Computed values

unsupported (001) nanosheet of 10 cation layers taken from the Pbcn polymorph of SnO2 (isostructural with α-PbO2), indices based on a 4.7 × 5.7 × 5.2 Å unit cell, bare surfaces by r2SCAN+rVV10 (remark: not checked against measurements) => surface stress f along the 4.72 Å cell axis (f > 0 for tension) 3.03 N/m, in-plane surface stress normal to the 4.72 Å lattice vector (positive = tensile) 2.70 N/m, absolute off-diagonal component of the surface stress tensor, with one axis along the 4.72 Å cell edge 0.00 N/m